First-principles data

With HSE, we obtain for a (001) slab of CrIr<sub>2</sub> in Cmcm (4.2 Å thick layer) a workfunction of 5.19 eV.
With MACE-MPA-0 (machine-learned potential), we obtain for CaRuGa<sub>2</sub> in Pnma a polycrystalline shear modulus in the Voigt-Reuss-Hill approximation of 31.75 GPa, an isotropic Young's modulus in the Voigt–Reuss–Hill (VRH) scheme of 84.47 GPa, a ν<sub>VRH</sub> of 0.330, a longitudinal sound speed in the polycrystalline material of 4.549 km s⁻¹, a shear sound speed (polycrystalline) of 2.292 km s⁻¹ and an elastic Debye temperature θ<sub>D</sub> of 285.4 K.
Calculations on MgZn2Cd3SeSTe4 in Cm with HSE (remark: doubtful: it includes the strain energy of another functional's geometry) yield a Mg<sub>3</sub>Cd<sub>3</sub>SeSTe<sub>4</sub>–Zn<sub>3</sub>Cd<sub>3</sub>SeSTe<sub>4</sub> mixing energy (Cm endmembers as reference) of 5.954 meV atom⁻¹.
Calculations on a phosphorus-on-germanium substitution (P<sub>Ge</sub>) (next to 2 Ge and 2 Sn) in SnGe<sub>4</sub>C in I-4m2 (1/20 substitution) with r2SCAN+D3(BJ) yield a density of states N(E) averaged over approximately E<sub>F</sub> ± 0.4 eV of 0.155 states/eV per atom.
With r²SCAN, we obtain for AuCu2 in I4/mmm an E<sub>f</sub> of -0.02 eV/atom.
Calculations on a (11-20) slab of YHfP<sub>2</sub> in R-3m (3.8 Å thick layer) with r2SCAN+SOC yield a surface energy per unit area of 1.42 J m-2.
With GGA-PBEsol, we obtain for an indium-on-titanium substitution (In<sub>Ti</sub>) in α-TiCr<sub>2</sub> (1/8 substitution) a substitutional energy of 1.20 eV.
With HSE, we obtain for a neutral magnesium vacancy defect (Vac<sub>Mg</sub>) in MgGa<sub>2</sub>SnN<sub>4</sub> in Pm (periodic cell with 32 atoms) an average outward movement of the atoms coordinating the defect site of 0.080 Å and a maximum host-atom displacement of 0.249 Å.